First-principles data

LaPtPdAl2 (P4/nmm) was studied in PBEsol, where its mean atomic volume equals 19.2 Å3/atom. Cd4OSe2S (Pc) was studied in BEEF-vdW, where its mean atomic volume equals 25.7 Å3/atom.